Calculated properties

gaseous ZrClBr3, name: tribromochlorozirconium | binary-encounter-Bethe (BEB) theory on G0W0 levels//ωB97X-D3(BJ) (remark: not checked against measurements) | Maxwellian electron-impact ionization rate coefficient at T_e = 2 eV: 4.8e-16 m³/s | Maxwellian electron-impact ionization rate coefficient at T_e = 3 eV: 4.5e-15 m³/s | Maxwellian electron-impact ionization rate coefficient at T_e = 5 eV: 3.1e-14 m³/s | Maxwellian electron-impact ionization rate coefficient at T_e = 10 eV: 1.5e-13 m³/s
gaseous In(NH2)2, name: diamidoindium | binary-encounter-Bethe (BEB) theory on G0W0 levels//ωB97X-D3(BJ) (remark: not checked against measurements) | Maxwellian electron-impact ionization rate coefficient at T_e = 2 eV: 6e-16 m³/s | Maxwellian electron-impact ionization rate coefficient at T_e = 3 eV: 3.6e-15 m³/s | Maxwellian electron-impact ionization rate coefficient at T_e = 5 eV: 1.9e-14 m³/s | Maxwellian electron-impact ionization rate coefficient at T_e = 10 eV: 8.1e-14 m³/s
gaseous ZrCl4(py), name: tetrachloro(pyridine)zirconium | binary-encounter-Bethe (BEB) theory on G0W0 levels//ωB97X-D3(BJ) (remark: not checked against measurements) | Maxwellian electron-impact ionization rate coefficient at T_e = 2 eV: 6.3e-16 m³/s | Maxwellian electron-impact ionization rate coefficient at T_e = 3 eV: 5.9e-15 m³/s | Maxwellian electron-impact ionization rate coefficient at T_e = 5 eV: 4.1e-14 m³/s | Maxwellian electron-impact ionization rate coefficient at T_e = 10 eV: 2.2e-13 m³/s
gaseous HCOCl, name: formyl chloride | binary-encounter-Bethe (BEB) theory on G0W0 levels//ωB97X-D3(BJ) (remark: not checked against measurements) | Maxwellian electron-impact ionization rate coefficient at T_e = 2 eV: 7.7e-17 m³/s | Maxwellian electron-impact ionization rate coefficient at T_e = 3 eV: 8.4e-16 m³/s | Maxwellian electron-impact ionization rate coefficient at T_e = 5 eV: 6.7e-15 m³/s | Maxwellian electron-impact ionization rate coefficient at T_e = 10 eV: 4e-14 m³/s
gaseous MoO(NH2), name: amidooxomolybdenum | binary-encounter-Bethe (BEB) theory on G0W0 levels//ωB97X-D3(BJ) (remark: not checked against measurements) | Maxwellian electron-impact ionization rate coefficient at T_e = 2 eV: 5.7e-16 m³/s | Maxwellian electron-impact ionization rate coefficient at T_e = 3 eV: 3.5e-15 m³/s | Maxwellian electron-impact ionization rate coefficient at T_e = 5 eV: 1.8e-14 m³/s | Maxwellian electron-impact ionization rate coefficient at T_e = 10 eV: 7.9e-14 m³/s
gaseous CrI, name: chromium monoiodide | binary-encounter-Bethe (BEB) theory on G0W0 levels//ωB97X-D3(BJ) (remark: not checked against measurements) | Maxwellian electron-impact ionization rate coefficient at T_e = 2 eV: 1e-15 m³/s | Maxwellian electron-impact ionization rate coefficient at T_e = 3 eV: 5.9e-15 m³/s | Maxwellian electron-impact ionization rate coefficient at T_e = 5 eV: 2.7e-14 m³/s | Maxwellian electron-impact ionization rate coefficient at T_e = 10 eV: 1e-13 m³/s
gaseous RuOF3, name: trifluorooxoruthenium | binary-encounter-Bethe (BEB) theory on G0W0 levels//ωB97X-D3(BJ) (remark: not checked against measurements) | Maxwellian electron-impact ionization rate coefficient at T_e = 2 eV: 5.3e-17 m³/s | Maxwellian electron-impact ionization rate coefficient at T_e = 3 eV: 6.7e-16 m³/s | Maxwellian electron-impact ionization rate coefficient at T_e = 5 eV: 6.4e-15 m³/s | Maxwellian electron-impact ionization rate coefficient at T_e = 10 eV: 4.5e-14 m³/s
gaseous Si(vinyl)Cl, name: chloro(vinyl)silicon | binary-encounter-Bethe (BEB) theory on G0W0 levels//ωB97X-D3(BJ) (remark: not checked against measurements) | Maxwellian electron-impact ionization rate coefficient at T_e = 2 eV: 4.4e-16 m³/s | Maxwellian electron-impact ionization rate coefficient at T_e = 3 eV: 3.3e-15 m³/s | Maxwellian electron-impact ionization rate coefficient at T_e = 5 eV: 2e-14 m³/s | Maxwellian electron-impact ionization rate coefficient at T_e = 10 eV: 9.5e-14 m³/s